{"formula": "β-Si3N4", "case": "O-for-N substitution adjacent to an O-for-N substitution", "xc": "HSE06 hybrid DFT", "remark": "shallow levels aren't counted", "upper limit of the stable charge-state range [e]": 2}
{"formula": "cubic BN", "case": "interstitial H", "xc": "HSE06 hybrid DFT", "remark": "shallow levels aren't counted", "upper limit of the stable charge-state range [e]": 1, "lowest charge at which the defect is stable [e]": -1}